Calculated properties

crystal & space group & system & theory & remark & result \\
\hline
saddle point of the gas-phase HCl + Si(OH)(OSiH$_{3}$)$_{3}$ → H$_{2}$O + SiCl(OSiH$_{3}$)$_{3}$ reaction & - & singlet path; second reactant: a molecular model of a lone silanol; surface modeled: silica & ωB97X-D3(BJ) & - & breaking hydrogen–chlorine bond distance 2.03 angstrom; bond order (Mayer) of the H–Cl bond undergoing cleavage 0.17; breaking silicon–oxygen bond distance 1.82 angstrom; bond order (Mayer) of the Si–O bond undergoing cleavage 0.77; d(H–O) of the forming bond 1.00 angstrom; Mayer's bond order for the nascent hydrogen-oxygen bond 0.82 \\
gaseous SiF3(acac)⁻ & - & doublet, anion of: (acetylacetonato)trifluorosilane & ωB97X-D3(BJ) & - & Hirshfeld charge on Si 0.51 e; lowest F Hirshfeld atomic charge -0.31 e; maximum F partial atomic charge (Hirshfeld) -0.26 e; sum of Hirshfeld atomic charges over the acetylacetonate ligand -0.68 e; Hirshfeld spin on Si 0.02; Hirshfeld spin population per F atom 0.00 \\
bare Ru(0001) & - & reaction MoCl5 → MoCl5* (between the inhibitors) at a full inhibitor layer of ethanol (bound by EtOH → C2H5O* + ½ H2; 5.7 per nm²), 1.57 nm² cell, gas at 10 Pa & transition-state theory on optB88-vdW//r²SCAN+rVV10 & not checked against measurements; from a constrained structure, not a true saddle; the inhibitors move aside, over an unknown barrier; the top may be a constrained point on the way into the layer; with estimated vibrations & log10(k$_{rev}$/s⁻¹) at 400 °C 5.7; log10 γ (γ = reaction probability per collision) at 400 °C -2.1 \\
dissociative (e,2e) reaction of gas-phase AsO$_{2}$I leading to neutral AsO$_{2}$ and the I⁺ ion & - & - & r²SCAN-D4//ωB97X-D3(BJ) & not checked against measurements & thermochemical reaction threshold ΔE(0 K) 11.92 eV \\
Cu-Al compound Cu$_{2}$Al$_{3}$ & P-3m1 & off-center C on the Cu site & PBEsol & not checked against measurements; may depend on the cell's size & relative formation energy of C (most stable site = 0) under extreme Cu-rich conditions, at which a native defect forms at no energy cost 0.00 eV; relative formation energy of C (most stable site = 0) under extreme Al-rich conditions, at which a native defect forms at no energy cost 0.00 eV; ΔE$_{f}$ relative to the most stable C site (midpoint chemical potentials) 0.00 eV \\
non-crystalline SiO$_{2}$ with 4.1 surface OH groups per square nanometer & - & (cyclopentadienyl)tris(dimethylamido)hafnium adsorbed on a full inhibitor layer of butyltrihydroxysilane (bound by Si(nBu)(OH)3 + H* → SiC4H11O2* + H2O; 2.8 per nm²), less one molecule per cell,, lateral cell area 1.45 nm², under 10 Pa of gas & transition-state theory on ωB97M-V//r²SCAN+rVV10 & not checked against measurements; a better pose may have been missed; one patch of a glass that a learned potential made; the slab has a lower form; with estimated vibrations & common logarithm of the fraction of sites occupied by the intact molecule at equilibrium at 250 °C, disregarding reactions -7.0 \\
Rh_4 cluster on 1L-MoS$_{2}$ & - & most stable configuration found, no reaction with the surface & r²SCAN+rVV10 & this method missed its lab check; rests on an intact structure that is metastable against reacting with the surface & detachment energy of one atom to an isolated adatom 1.16 eV \\
the gas-phase reaction RhF3 + SiH4 → RhHF2 + SiH3F & - & - & ωB97M(2)//PBE0-D3(BJ) & not checked against measurements & ΔH$_{rxn}$ at 298 K -195.1 kJ/mol \\